{"formula": "SnGe15", "sg": "P3m1", "case": "neutral Sn interstitial, 48-atom cell", "xc": "LAK", "calculated ε(lowest unoccupied) − ε(highest occupied) [eV]": 0.000}
{"formula": "B20 CoSi", "sg": "P213", "case": "neutral Co vacancy, 32-atom cell", "xc": "WC", "calculated ε(lowest unoccupied) − ε(highest occupied) [eV]": 0.000}
{"formula": "β-tin nitride", "case": "Cu_i^0 center, 28-atom cell", "xc": "PBE", "calculated ε(lowest unoccupied) − ε(highest occupied) [eV]": 0.000}
{"formula": "titanium disulfide", "sg": "I41/amd", "case": "vanadium-on-Ti substitution, 1 in 8", "xc": "PBEsol", "calculated ε(lowest unoccupied) − ε(highest occupied) [eV]": 0.000}